PdNiSi2 (#31), (010) facet, 5.4 Å thick layer by PBEsol → mean density of states in a window of roughly ±0.2 eV centred on E_F 0.735 states/eV per atom